Simulation summary

crystal & case & theory & remark & molybdenum 3d5/2 electron binding energy below the Fermi level after calibration against a single experimental peak [eV] & ΔBE(Mo 3d5/2) vs. the substrate peak [eV] & initial-state Mo 3d5/2 chemical shift referenced to the substrate signal [eV] & relaxation contribution to the Mo 3d5/2 chemical shift with respect to the substrate peak [eV] \\
\hline
Mo(110), with half a layer of O in threefold hollows (2×1) & surface Mo atom (bonded to O, H and 10 Mo; 1.2 Å below the adsorbate-free surface's top heavy atom; one of 5 alike) beside reacted trisilylamine (split into H6NSi3 (on Mo and O) and 3 × H (on Mo)), coverage 0.89 per nm² & r2SCAN ΔSCF on r2SCAN+rVV10 geometries & its lab check passed, but had no case like this; other products may be lower & 228.01 & 0.12 & 0.23 & -0.11 \\